First-principles data

Ta$_{3}$Rh (space group No. 223) by PET-OMAD-S (machine-learned potential) → bulk modulus 210 GPa
Mg$_{2}$Zn$_{2}$CdO$_{5}$ (space group No. 8) by MACE-MPA-0 (machine-learned potential) → bulk modulus 109 GPa
SrCdSn2O6 (space group R3) by DFT-r2SCAN → bulk modulus 134 GPa
IrPtNiAl3 (space group P4mm) by MACE-MPA-0 (machine-learned potential) → bulk modulus 207 GPa
Ba$_{2}$AlNbO$_{6}$ (space group No. 225) by Hartree-Fock → bulk modulus 184 GPa
RbBrCl$_{2}$ (space group No. 166) by DFT (LDA) → bulk modulus 20 GPa
Fe$_{2}$CoNi$_{5}$ (space group No. 10) by DFT-PBEsol → bulk modulus 226 GPa
AgCdInS$_{3}$ (space group No. 8) by PET-OMat-S (machine-learned potential) → bulk modulus 51 GPa
MgCdHg$_{2}$Se$_{4}$ (space group No. 8) by MACE-MPA-0 (machine-learned potential) → bulk modulus 40 GPa
Ba$_{2}$SiS$_{4}$ (space group No. 11) by DFT-PBEsol → bulk modulus 33 GPa
NbVRe$_{2}$ (space group No. 225) by DFT-HSE06 → bulk modulus 299 GPa
TiZr$_{2}$Al (space group No. 139) by DFT-PBEsol → bulk modulus 108 GPa